crystal; case; theory; ¹³C Fermi contact term a [MHz]; b(¹³C) (where A∥ = a + 2b) [MHz]; spin-up minus spin-down electron count in the atom's Voronoi cell [electrons]
beta-CSi; Mn(Si) defect, 3C polytype, charge -2, spin 5/2, about Td symmetry, nucleus: C with 4 Si at 1.87 to 1.90 Å, 4.78 Å from the atom with the most spin, mean of 12 alike; PBEsol on HSE06 geometries; 4.30; 0.25; 0.010